ωB97M-V/SMD//B3LYP-D4 run on In2O3 model cluster In(OH)F(H2O)-OIn(OH)2(H2O) at the first transition state of its indium–oxygen bond cleavage by HF in aqueous medium, 3 further explicit waters, etchant at 1 mol/L, a path on which the metal first binds the new group; at this point: In-F forms finished: WBI(In–F, forming) = 0.18